Calculated properties

* monoclinic CuNbI₂Cl₆ (#8): r2SCAN+rVV10 calculated density 3.70 g/cm^3, formation energy ΔE_cp relative to the most competing phases 68 meV per atom, E_coh 3.19 eV/atom